Calculated properties

With HSE, we obtain for Heusler Co₂MnSb (remark: without LO-TO splitting) a highest Γ-point phonon frequency of 236 cm⁻¹.